Simulation summary

a regular Si-Si bond with added 2 F near the interface of nitrided SiO2 on Si(001), 1.2 Å into the Si from interface 1 by HSE06 (remark: one site in one model; not checked against measurements) => energy change on passivation, with atoms exchanged with F<sub>2</sub> molecules and the Fermi level at the centre of the silicon band gap (negative if energy is released) -7.61 eV, passivation reaction energy (negative if exothermic) from 2 HF, releasing H2 (Fermi level at mid-gap of Si) -1.80 eV
4H-SiC(0001), with one H on each top Si atom, after adsorbing 1.0 HF per nm², reaction HF(g) → HF(surface, split or whole), in-plane supercell area: 0.98 nm2 by rev-vdW-DF2//r2SCAN+rVV10 (remark: r2SCAN+rVV10 missed its lab check on metals; a rebuilt layer, which a real surface needn't reach; on the hexagonally stacked one of this polytype's two terraces) => coverage-averaged reaction energy, 0 → this coverage 0.04 eV
gas-phase electron-impact dissociative ionization Zn(SiH<sub>3</sub>)<sub>2</sub> + e⁻ → SiH<sub>3</sub>⁺ + Zn(SiH<sub>3</sub>) + 2e⁻ by CCSD(T)//ωB97X-D3(BJ) (remark: not checked against measurements) => 0 K thermochemical limit for the reaction 10.99 eV
the aqueous conversion of [Mn(C3H4N2)(OH)(H2O)4]⁺ (distorted octahedral, sextet, ligand bound by 1 ring N, protonated at ring N) to [Mn(C3H3N2)(H2O)5]⁺ (octahedral, sextet, ligand bound by 1 ring N), balanced by liquid water; ligand, in any protonation state: imidazole by r2SCAN-D4/SMD//B3LYP-D4 with no outer waters (remark: not checked against measurements) => standard free energy change ΔG° at 25 °C 1.4 kJ mol⁻¹